{"formula": "B19 VPt", "sg": "#51", "case": "at 600 K", "xc": "DFT-r2SCAN", "remark": "metallic, and in good metals electrons carry most of the heat; by r2SCAN, their part is 27 W/(m K) at 300 K; the lattice part leaves out scattering by electrons, so may be too high", "phonon thermal conductivity [W m-1 K-1]": 7.8, "monoisotopic lattice thermal conductivity [W m-1 K-1]": 7.8, "polycrystalline lattice thermal conductivity (100 nm grain size) [W m-1 K-1]": 5.7, "phonon thermal diffusivity [mm²/s]": 2.7, "C_V/V [MJ/(m³ K)]": 2.84, "mode-heat-capacity-weighted average anharmonic linewidth as a percentage of frequency": 1.4}
{"formula": "HoMoO4F", "sg": "#14", "case": "at 300 K", "xc": "DFT-r2SCAN", "a-axis lattice thermal conductivity [W m-1 K-1]": 2.7, "lattice thermal conductivity along the b axis [W m-1 K-1]": 2.3, "κ_L,c [W m-1 K-1]": 3.0}
{"formula": "Ba2SiSe2S2", "sg": "#11", "case": "at 300 K", "xc": "r2SCAN+rVV10", "a-axis lattice thermal conductivity [W m-1 K-1]": 0.45, "lattice thermal conductivity along the b axis [W m-1 K-1]": 0.53, "κ_L,c [W m-1 K-1]": 0.56}
{"formula": "K4Hf5O12", "sg": "#164", "case": "at 600 K", "xc": "DFT-r2SCAN", "a-axis lattice thermal conductivity [W m-1 K-1]": 2.4, "lattice thermal conductivity along the b axis [W m-1 K-1]": 2.4, "κ_L,c [W m-1 K-1]": 1.8}